Simulation summary

compound  symmetry  system  theory  remark  result
hydroxylated (101) face of α-cristobalite SiO$_{2}$ with 4.9 OH nm⁻² present as single silanols  -  band of the Hf-Cl stretch of Cl bonded to Hf (the lower in wavenumber of 2 such; one mode per cell) at the reacting site after the step Ta-O-H* + HfCl4 → Ta-O-HfCl3* + HCl (earlier: TaCl5 binds at O-H and loses Cl as HCl, then H2O replaces the grafted group's Cl with OH, releasing HCl (four times)), in-plane cell area of 1.6 nm²  DFT-PBEsol  such values missed their lab check in r2SCAN+rVV10; the product may have lower forms; less sure, as it couples to atoms that were held  harmonic wavenumber 305 cm-1
InP  F$\bar{4}$3m, no. 216  lattice P atom given an initial recoil energy, single 15.7 eV recoil along [0.17 -1 0.01] in a 144-atom cell at 0 K, 4-fold In coordination, launched 48° from the vector to a bonded neighbour, initial line of flight passing 1.7 Å from the In atom 4.6 Å ahead  r²SCAN molecular dynamics  -  kinetic energy of the struck atom (at 3.42 fs) 15.13 eV; kinetic energy of the struck atom (at 5.76 fs) 14.17 eV; kinetic energy of the struck atom (at 8.18 fs) 12.87 eV; kinetic energy of the struck atom (at 12.06 fs) 10.77 eV; kinetic energy of the struck atom (at 17.77 fs) 9.05 eV; kinetic energy of the struck atom (at 25.39 fs) 8.43 eV